According to HSE06+D3(BJ), Mo2TeSe3 (space group C2/m) has a volume per atom of 19.9 A^3/atom. At the r2SCAN level, Sc3CoAl3Ge2 (space group P-62m) shows an electronic density of states near the Fermi level (within about 0.2 eV) of 0.314 states/eV per atom. At the PET-OMat-S (machine-learned potential) level, LaAuZn2Si (space group Imm2) shows a G_VRH of 42.51 GPa, an isotropic Young's modulus in the Voigt–Reuss–Hill (VRH) scheme of 109.6 GPa, a Poisson's ratio (Hill) of 0.289, a longitudinal wave velocity of the polycrystalline aggregate of 4.146 km s⁻¹, an isotropic aggregate VS of 2.257 km s⁻¹ and an elastic Debye temperature θD of 277.6 K. At the r2SCAN level, TiNbTaC3 (space group Imm2) shows an E_f of -0.88 eV atom⁻¹. At the PET-OMAD-S (machine-learned potential) level, Si3Ge7 (space group R3m) shows a lowest Γ-point phonon frequency excluding acoustic modes (imaginary reported as negative) of 46.18 cm^-1. At the BEEF-vdW level, Cu2MgSiO4 (space group C2/m) (remark: doubtful) shows a hole eff. mass (directional harmonic avg.) of 3.081 m₀. According to evGW0@r2SCAN, MgZn5CdS7 (space group Cm) has a calculated minimum direct band gap of 3.470 eV. According to vdW-DF3-opt2, ZrNb2 (space group Fmmm) has a volume per atom of 19.3 A^3/atom.